At the r2SCAN level, La12InSi6 in Im-3 shows a plasma frequency of 1.36 eV, a rms Fermi velocity of 2.23 ×10⁵ m/s and a resistivity times mean free path of 60.9 ×10⁻¹⁶ Ω m².